Computed values

| Crystal | Space group | System | Theory | Remark | Result |
|---|---|---|---|---|---|
| amorphous SiO2 surface bearing 4.1 OH groups per nm² | - | bis(ethylcyclopentadienyl)ruthenium adsorbed on a full inhibitor layer of 1,3-dimethylimidazol-2-ylidene (bound by IMe + H* → C5H9N2*; 0.7 per nm²), in-plane cell area 1.45 nm² | r2SCAN+rVV10 | one patch of a glass that a learned potential made; the slab has a lower form | closest approach of the molecule's Ru to any surface H atom 2.48 Å; height of the precursor Ru atom above the topmost heavy atom of the undisturbed layer 1.2 Å; net Bader charge on the adsorbed molecule 0.07 e |
| clean GaN(10-10) | - | N atom (in C4H12NSi; bonded to 2 C and Si, and to Ga of the surface) of reacted SiMe3(NMe2) (split into C4H12NSi (on Ga and N) and CH3 (on Ga)), adsorbed at an areal density of 1.01/nm² | r2SCAN+rVV10 | other products may be lower | nitrogen–carbon bond length 1.49 Å; nitrogen–silicon bond length 1.86 Å; N–Ga bond length to the surface 2.07 Å; Δz above the uppermost heavy atom of the adsorbate-free surface 1.8 Å |
| La/Ta co-substituted Pca2₁ Hf0.5Zr0.5O2 (La on 6.25% of cation sites, Ta on 6.25% of cation sites) | - | zero stress, one Hf14Zr14La2Ta2O64 SQS supercell, coherent switching, oxygen moving across the cation planes, Pbcm pathway | LDA | not checked against measurements | energy barrier for polarization reversal 133.9 meV per formula unit; energy of the switched state relative to the initial state, with the dopant sites unchanged 0.4 meV per formula unit; P_s = ΔP/2 along the c axis 67.5 μC cm⁻² |
| a-InGaZnO4 at a low density of 5.24 g/cm³ | - | In atom (bonded to 5 O; 2.67 Å from the defect) at interstitial H (charge -1; as a hydroxyl; nearest metals In at 2.5 Å, In at 2.7 Å, Zn at 2.8 Å, In at 2.8 Å and In at 3.1 Å) | HSE06 on r2SCAN geometries | such values missed their lab check, which had only other elements; a learned potential made the glass; metals trap two of the electrons, and in HSE06 such forms are almost never as stable as charge +1; includes a lasting rearrangement of the glass | ¹¹⁵In nuclear quadrupole coupling constant (C_Q) -326 MHz |
| initially bare CoSi2(111), ending in a Si-Co-Si trilayer, after adsorbing 12.8 H per nm² | - | 1.10 nm² slab cell | RPBE//r2SCAN+rVV10 | - | work function Φ 4.57 eV; ΔΦ relative to the unmodified surface -0.48 eV |
| Cl substituting for one Nb atom at a depth of 1.2 Å in Si-terminated NbSi2(10-12) | - | Cl displaced from the lattice site after relaxation | RPBE on rescaled rev-vdW-DF2 geometries | the same calculation in rev-vdW-DF2 missed its lab check on pure metals; a host atom moved far off its site; metastable, as the impurity lies lower away from the site | Cl-for-Nb substitutional energy with μ(Cl) = E(HCl, gas) − ½E(H2, gas) and μ(Nb) = E(solid Nb) per atom 2.21 eV; segregation energy relative to the equivalent site 4.1 Å below the surface (negative if this site is favored) -3.90 eV |
| gas-phase reaction Mo(MeCp)(CO)(NO) + Si(OH)(NH2)3 → MoH(OSi(NH2)3)(MeCp)(CO)(NO) | - | second reactant: a molecular model of a silanol on nitride; surface modeled: silicon nitride | transition-state theory with Eckart tunneling on PBE0-D3(BJ)//ωB97X-D3(BJ) | not checked against measurements; overstated, as the saddle lies below the reactants | log10(k_∞/cm³ molecule⁻¹ s⁻¹) at 100 °C -12.4; log10(k_∞/cm³ molecule⁻¹ s⁻¹) at 200 °C -13.3; log10(k_∞/cm³ molecule⁻¹ s⁻¹) at 300 °C -13.8; log10(k_∞/cm³ molecule⁻¹ s⁻¹) at 400 °C -14.2 |
| amorphous GaZnO_x (Ga/Zn = 2/1) | - | Zn atom (neighbours O at 1.89, 1.94 and 1.98 Å; nearest metal Ga at 2.80 Å; 1.93 Å from the defect) at an O vacancy (charge +1; the missing O was bonded to 2 Ga and 1 Zn; nearest metals Zn at 1.9 Å, Ga at 2.1 Å, Ga at 2.3 Å, Ga at 3.5 Å and Zn at 3.8 Å) | HSE06 on r2SCAN geometries | not checked against measurements; a learned potential made the glass; the isotropic part lacks core polarization; this form is never the stable one in HSE06 | isotropic ⁶⁷Zn hyperfine coupling constant 126 MHz; smallest-magnitude ⁶⁷Zn A-tensor principal component 114 MHz; ⁶⁷Zn hyperfine principal value (intermediate in magnitude) 119 MHz; zinc-67 principal hyperfine parameter A of largest magnitude 144 MHz |
| gas-phase reaction Si(NCO)4 + H2O → Si(NCO)3(OH) + HNCO | - | - | ωB97M(2)//PBE0-D3(BJ) | not checked against measurements | enthalpy of reaction at 298 K -13.7 kJ mol⁻¹ |
| H3PO4 + Ge(OH)2(SiH3)2 → P(O)(OH)2(OGe(OH)2(SiH3)) + SiH4 in water | - | pure water as a continuum only, non-dissociated solutes at 1 mol/L | DLPNO-CCSD(T)/CBS//B3LYP-D4 plus ωB97M-V/SMD solvation | checked against only a few measurements | reaction Gibbs energy Δ_rG at 25 °C -46.5 kJ mol⁻¹ |
| 4H-SiC(0001) with 1 ML of OH atop Si, after OH-to-F exchange at 6.1 sites per nm² | - | removal of one surface atom as SiF4(g), 0.98 nm² slab cell | HSE06//r2SCAN+rVV10 | not checked against measurements; an upper bound; on the hexagonally stacked one of this polytype's two terraces; the starting surface has a lower form | energy required for removal at the least strongly held site found, any ligands being taken from the surface 8.84 eV |
| Cl/Si(100)-(2×1) (two Cl per dimer, one on each atom) | - | one impact of a neutral 35 eV Ar atom, incident along the normal, aimed at a point 0.1 Å from the highest Si atom, on a line that passes 0.75 Å from Cl 1.9 Å above the top and 0.10 Å from Si at the top, slab at 0 K | r2SCAN+rVV10 on r2SCAN geometries | not checked against measurements; one trajectory, not a mean | ΔE from the pre-impact slab and free projectile to the relaxed slab and everything that left it, at rest 4.71 eV |
| AlAs | F-43m | B on Al's site at the intrinsic stacking fault on (111), charge 0 | HSE06 on r2SCAN geometries | not checked against measurements | segregation energy at the site closest to the fault plane (negative = bound) 0.026 eV; minimum segregation energy among sites near the fault, negative if attractive -0.011 eV |
| amorphous HfO2 surface bearing 6.7 OH groups per nm² | - | reaction Hf(NMe2)4 → HfC8H24N4(H)* (in which the surface's O-H bond parts, with what it took from the surface in brackets; Hf(NMe2)4 = tetrakis(dimethylamido)hafnium) at a full inhibitor layer of trimethoxy(phenyl)silane (bound by SiPh(OMe)3 + H* → SiC8H11O2* + CH4O; 2.5 per nm²), less one molecule per cell,, in-plane cell area 1.19 nm² | r2SCAN+rVV10 | not checked against measurements; a product has no bond to the surface, and might desorb; one patch of a glass that a learned potential made; the reference layer relaxed to a lower form | reaction energy with the products still adsorbed, referenced to the separated reactants -0.58 eV |
| inward O diffusion at Rh(110) | - | O coverage 1.6 atoms/nm², from the most stable surface site to the most stable subsurface site up to 2.15 Å deep | r2SCAN+rVV10 on rescaled rev-vdW-DF2 geometries | - | E_a (overall, without ZPE) 3.70 eV |
| Cu2O(100) with 5.6 bridging OH per nm² (a model of copper's native oxide) versus amorphous SiO2 with 4.1 OH per nm² | - | initial uptake of HfCl4 after the inhibitor butanethiol (100 Pa; a layer with a one-molecule gap in each cell wherever it stays), precursor at 10 Pa | transition-state theory on r2SCAN+rVV10 (no better than guessing on published processes) | this method missed its lab check on sticking probabilities; first steps on ideal surfaces, not a film's selectivity; one patch of a glass that a learned potential made; the slab has a lower form; this approach missed its lab check on selectivity | lg of the uptake rate on surface-oxidised Cu relative to that on SiO2, at 150 °C -9.7; lg of the uptake rate on surface-oxidised Cu relative to that on SiO2, at 250 °C -8.7; lg of the uptake rate on surface-oxidised Cu relative to that on SiO2, at 350 °C -7.9 |